First-principles data

- interface-adjacent O vacancy in the SiO₂/4H-SiC(11-20) heterostructure, a-SiO₂ side, 3.0 Å from interface 2, site with 2 Si nearest neighbors: TASK (remark: one site in one model; a metastable level in HSE06; the same calculation in HSE06 missed its lab check) ε(+2/+1) − E_VBM, 4H-SiC 0.32 eV